Calculations on a Ga atom (neighbours O at 1.92, 2.00, 2.02 and 2.04 Å; H at 1.60 Å; nearest metal Ga at 2.91 Å; 1.6 Å from the defect) at an O vacancy holding one H (charge +1; as H on metal; the missing O was bonded to 1 In and 2 Ga; nearest metals Ga at 2.1 Å, In at 2.5 Å, Ga at 2.6 Å, Ga at 3.2 Å and Ga at 3.4 Å) in amorphous oxide with a metal composition of In:Ga:Zn = 1:4:1 with DFT (r2SCAN) (remark: such values missed their lab check; a learned potential made the glass; the sign means little, as η is near 1) yield a ⁷¹Ga quadrupole coupling C_Q (eQV_zz/h) of -11.3 MHz and a quadrupole asymmetry parameter η of 0.88. With DFT (r2SCAN), we obtain for Sn on Si's site next to interstitial C in diamond cubic Si [Fd-3m] (net spin 1 μB at charge +1 and 0 μB at charge 0) (remark: such energies were too low in their lab check) an Eem^vert (e⁻ capture, initial q = +1) of 0.56 eV, an E_abs for electron photoemission to the conduction band from q = 0 (vertical) of 0.72 eV and a vertical optical transition energy for hole ionization at q = +1 of 0.22 eV. Calculations on the aqueous cleavage of the W-O bond of WO2(OH)-OWO2OH (a cluster model of WO3) by HF (6 further explicit waters, etchant at 1 mol/L, a path on which the metal first binds the new group) with LC-ωPBE-D3(BJ)/SMD//B3LYP-D4 (remark: this method missed its lab check; includes the metal's uptake of water; the metal may hold too few waters; forms with a further bridge, which can be much lower, were left out) yield a Gibbs free energy of the reactant complex relative to the separated reactants at 25 °C of -60.3 kJ/mol, an activation free energy ΔG‡ from the isolated reactants to TS1 at 25 °C (H transfer with formation of the W-F bond) of -34.4 kJ/mol, a free energy of intermediate 1 (bond not yet cleaved, new ligand other than water bound to the metal) at 25 °C with respect to the separated reactants of -88.5 kJ/mol, a free energy of the hydrogen-transfer transition state TS2 with respect to the isolated reactants at 25 °C of -49.9 kJ/mol, a relative Gibbs energy ΔG of INT2 (bond uncleaved, incoming non-water group bound to the metal, 25 °C, separated reactants as zero) of -65.1 kJ/mol and a ΔG‡ for W-O bond cleavage via TS3 measured from the separated reactants at 25 °C of -26.8 kJ/mol. With ωB97X-D3(BJ), we obtain for an intermediate of the gas-phase ligand exchange Mo(CH2CHCH2)Cp(CO)2 + Al(CH3)2Cl → MoCpCl(CO)2 + Al(CH2CHCH2)(CH3)2 (in the singlet state, with the new bonds and those yet to be cleaved) a Mo–C distance (bond broken in the reaction) of 2.35 angstrom, a Mo-C MBO (bond broken on reaction) of 0.88, an Al–Cl distance (bond broken in the reaction) of 2.29 angstrom, an Al-Cl MBO (bond broken on reaction) of 0.61, a Mo–Cl distance (bond formed in the reaction) of 2.53 angstrom and a Mayer bond order of the Mo–Cl bond formed in the reaction of 0.59. With ωB97M-V/SMD//B3LYP-D4, we obtain for the aqueous cleavage of the Si-O bond of Si(CH3)2F-OSiH3 (a cluster model of a low-k organosilicate) by water (3 further explicit waters, in pure water, associative path) (remark: this method missed its lab check; no saddle was found, so a constrained structure stands in for it) a relative electronic energy of TS1 (Si–O bond forming, separated reactants = 0) of 41.5 kJ/mol. With hybrid DFT (HSE06), we obtain for Al substituting for Zn in ordered Mg0.125Zn0.875Se [No. 216] (ordered-alloy host, Wyckoff position 24g, coordinated by 4 Se atoms (mean bond length 2.46 Å)) an Al–Se nearest-neighbour bond length for charge +1 of 2.40 angstrom and an off-centre displacement of the Al atom at charge +1 of 0.01 angstrom. With DFT (r2SCAN), we obtain for In on As's site near the interface of HfO2 on In-terminated InAs(001) (5.0 Å into the InAs from interface 2, the lower cation-terminated (001) face of InAs against HfO2, at a site bonded to 4 In) (remark: one site in one model; the same calculation in HSE06 missed its lab check) a disproportionation energy U_eff for 2 D^q → D^(q+1) + D^(q−1), q = +1 of 0.28 eV, a disproportionation energy U_eff for 2 D^q → D^(q+1) + D^(q−1), q = 0 of 0.28 eV and a disproportionation energy U_eff for 2 D^q → D^(q+1) + D^(q−1), q = -1 of 0.33 eV. With transition-state theory on HSE06-D3(BJ)//r2SCAN+rVV10, we obtain for the reaction NH2* + MeOH → OMe* + NH3 (surface group's replacement) on GaN(10-10) surface with one NH2 bonded to each topmost Ga atom and one H to each topmost N atom (cell area 0.99 nm²) (remark: not checked against measurements) a base-10 logarithm of the forward reaction rate (s⁻¹ per vacant site) for the gaseous reactant at 1 Torr and 100 °C of -5.3, a base-10 logarithm of the forward reaction rate (s⁻¹ per vacant site) for the gaseous reactant at 1 Torr and 200 °C of -4.0, a base-10 logarithm of the forward reaction rate (s⁻¹ per vacant site) for the gaseous reactant at 1 Torr and 300 °C of -3.2, a base-10 logarithm of the forward reaction rate (s⁻¹ per vacant site) for the gaseous reactant at 1 Torr and 400 °C of -2.5, a log10 of the rate constant (s⁻¹) for reaction from the adsorbed state at 100 °C of -2.7 and a log10 of the rate constant (s⁻¹) for reaction from the adsorbed state at 200 °C of 0.3. With HSE06+D3(BJ), we obtain for V_O with NH added near the interface between amorphous HfO2 and monolayer WSe2 (depth in a-HfO2 = 2.0 Å, relative to interface 1) (remark: one site in one model; a metastable level; the passivant doesn't stay bonded at the defect; this method missed its lab check) an energy separation from the monolayer WSe2 VBM up to the (-1/-2) transition level of 0.00 eV. With hybrid DFT (HSE06), we obtain for Si on Hf's site near the interface of monoclinic HfO2(001) on amorphous SiO2 (3.9 Å into the monoclinic HfO2 from interface 1, at a site bonded to 7 O) (remark: one site in one model; includes a wider rearrangement of the stack; involves a charge at which the stack's own anions bond to each other; this method missed its lab check; includes rebonding) a ΔQ (+2/0) of 13.8 amu^½ Å. Calculations on a silicon dangling bond with three carbon back bonds near the interface between SiO2 and the polar surfaces of 4H-SiC (0.8 Å into the 4H-SiC from interface 1, the Si face, (0001), of 4H-SiC against SiO2, total charge 0, reaction: Si• + H2S → Si-SH + H) with hybrid DFT (HSE06) (remark: one path at one site in one model; not checked against measurements) yield an energy of the reaction-path starting point relative to the neutral dangling bond and H2S at infinite separation of 0.85 eV and an energy of the reaction-path end point relative to the neutral dangling bond and H2S at infinite separation of 2.44 eV. With HSE06-D3(BJ)//r2SCAN+rVV10, we obtain for the etch step (*CH2)SiF2(CH3) + HF(g) + H2O(g) → *CH3 + H2O(g) + SiF3(CH3)(g) (HF breaking the last Si-C back bond, with H2O as the proton's relay) on α-cristobalite SiO2(101) with 4.9 single silanols per nm² (1.63 nm² cell) (remark: r2SCAN+rVV10 missed its lab check on barriers) an activation energy Ea, referenced to the adsorbed state of 2.10 eV, a TS energy relative to separated reactants of 0.87 eV and an ETS − E_products(ads) of 2.93 eV. Calculations on free-standing Al2O3(-201) (θ parent phase, C2/m, thickness of 6 cation layers) (indexed with a = 11.8 Å, b = 2.9 Å, c = 5.6 Å, (2×1) slab, each surface with 4 adsorbed H2O per 41 Å²) with r2SCAN+rVV10 (remark: not checked against measurements; some molecules are loosely bound and turn easily; sensitive to the arrangement of H; the k-mesh can miss a band edge) yield an Eea relative to the bulk conduction-band edge (mean of both sides) of 1.39 eV. Calculations on the reaction SiHCl3* → SiHCl2* + Cl* on Si-terminated tetragonal WSi2(112) precovered with 8.0 Cl per nm² (1.24 nm² cell) with harmonic transition-state theory on r2SCAN+rVV10//rev-vdW-DF2 (remark: the same calculation in rev-vdW-DF2 missed its lab check on clean surfaces' barriers; the layer has a lower arrangement that the search missed; the surface itself rearranges; counts from the reactant's rearranged layer; the top may be too high, as its layer is in a higher form than the reactant's; may include a further rebuilding of the surface) yield a log₁₀ of the reaction probability per gas-surface collision at 300 °C, without blocking by the layer of -35.7. Calculations on the reaction Ni(CH3COO)2* → Ni vacancy + Ni(CH3COO)2(g) at a top Ni atom (originally bonded to 5 Cl) on (10-14) surface of NiCl2 (1.44 nm² supercell) with rev-vdW-DF2//r2SCAN+rVV10 (remark: not checked against measurements; a structure isn't fully relaxed; another spin state is close in energy) yield an energy change on desorption of the etch product of 1.96 eV. With r2SCAN+rVV10//rev-vdW-DF2, we obtain for Al(C2H5)(dmap) adsorbed on Al/Cu-terminated θ-CuAl2(101) (dmap: 1-dimethylamino-2-propoxide) (remark: the same calculation in rev-vdW-DF2 missed its lab check) a formation energy with Al(s), CH4(g), H2O(g), NH3(g) and H2(g) as reference species of 3.16 eV.